HSE06 predicts that the (11-20) face of trigonal Cd1 H2 Sn1 Sr1 (P3m1) (14.2 Å film) has a calculated direct gap E_g,dir of 1.119 eV. MACE-MPA-0 (machine-learned potential) predicts that monoclinic Ge2 Hf1 O8 Sn1 (Cm) has a volume of 12.5 Å³/atom. As measured, Cu (Fm-3m) has a mean surface energy of 1.78 J/m². PET-OMat-S (machine-learned potential) predicts that the (110) face of cubic Cu (copper) (Fm-3m) (14.2 Å film) has a surface energy γ of 1.70 J/m2. r2SCAN predicts that the (001) surface of WMo2 (Cmcm) (4.4 Å film) (remark: doubtful: it includes the strain energy of another functional's geometry) has a surface energy γ of 3.07 J/m2. r2SCAN+D3(BJ)-ATM predicts that v(C)^0 (next to 6 Ti) in trigonal C2 Si2 Ti3 V1 (P3m1) (32-atom cell) has a density of states within about 0.4 eV of the Fermi energy of 0.522 states/eV per atom. HSE06@PBE predicts that the (110) surface of LiZnN (F-43m) (5.2 Å film) has an EA of 3.50 eV. HSE06 predicts that an atomically thin sheet of Ge3 H1 Si1 (with F for the outermost H) has a calculated direct gap E_g,dir of 0.930 eV. LDA predicts that the (010) face of orthorhombic Si4 Ti1 Zr1 (Amm2) (5.4 Å film) has a surface energy γ of 2.33 J/m2. PBE gives the (110) face of orthorhombic Co2 Ir1 Ni1 (Pmmm) (4.2 Å film) (remark: not the ground state) a density of states within about 0.2 eV of the Fermi energy of 1.476 states/eV per atom, a degree of spin polarisation around E_F of -49.92 % and a largest single-site spin moment (m_max) of 1.811 Bohr magnetons. r2SCAN predicts that the (001) surface of MoO2 (Fd-3m) (4.1 Å film) has a density of states within about 0.2 eV of the Fermi energy of 0.294 states/eV per atom. LDA gives Ag(In) in D019 Ti3In (P63/mmc) (1 in 6) (remark: doubtful: it includes the strain energy of another functional's geometry) a substitution energy E_sub of 1.13 eV. PBEsol predicts that the (11-20) face of rhombohedral Mg1 Pb1 S1 Se1 (R3m) (8.0 Å film) has a surface energy γ of 0.47 J/m2. LDA (VWN) predicts that an atomically thin sheet of rhombohedral FeCl2 (iron(II) chloride) (R-3m) (1 layer) has a net magnetic moment μ of 1.33 μ_B/atom. PBE gives the (100) face of orthorhombic Co2 Ir1 (Immm) (6.4 Å film) (remark: doubtful) a density of states within about 0.2 eV of the Fermi energy of 2.095 states/eV per atom. LAK predicts that Sn(Sb) (next to 1 Cd and 3 In) in trigonal Cd1 In1 Sb2 Sr1 (P3m1) (16.7% Sn) has a density of states within about 0.4 eV of the Fermi energy of 0.260 states/eV per atom. rVV10 gives an atomically thin sheet of rhombohedral Bi1 Sb1 Sn1 Te4 (R3m) (1 layer) an E_form of -0.15 eV per atom. PBEsol predicts that Pd(Mn) (8-fold site) in tetragonal Co1 Fe2 Mn2 (I4mm) (1 in 10) has a substitution energy E_sub of 0.45 eV. r2SCAN predicts that the (111) surface of vacancy-ordered double perovskite Rb2SnBr6 (Fm-3m) (6.1 Å film) has an ionization energy of 6.69 eV. HSE06@PBE predicts that rhombohedral Cl6 Si1 Zn1 (R-3) has a calculated direct gap E_g,dir of 3.423 eV. PBE predicts that the (101) face of tetragonal MnSi2 (manganese disilicide) (I4/mcm) (3.6 Å film) (remark: doubtful) has a ⟨d_NN⟩ of 2.276 angstrom, a slab thickness between the outermost nuclei of 2.281 angstrom and a minimum atomic pair distance r_min of 2.117 angstrom. r2SCAN gives orthorhombic Ni1 Ru1 Si2 (Pmn21) (remark: doubtful: the gap is so narrow that the bands may be crossed or inverted) a calculated direct gap E_g,dir of 0.082 eV. SevenNet-l3i5 (machine-learned potential) gives N substituting for O (next to 2 Zr) in NbZrO4 (P-4m2) (1 in 16) a substitution energy E_sub of 2.75 eV. PET-OMAD-S (machine-learned potential) gives In(Si) (site 4 of 9) in monoclinic C2 Ge1 Si9 (Cm) (1 in 18) a substitution energy E_sub of 1.54 eV. LDA predicts that Zr(Ti) in trigonal Hf1 N3 Ti1 V1 (P-3m1) (25% Zr) has a density of states within about 0.4 eV of the Fermi energy of 0.526 states/eV per atom.